DFT results

With PBE, we obtain for B20 CoSi in P213 a volume per atom of 10.8 A^3/atom.

Calculations on TaHfC2 in P-3m1, no. 164 with PBE yield a volume per atom of 12.4 A^3/atom.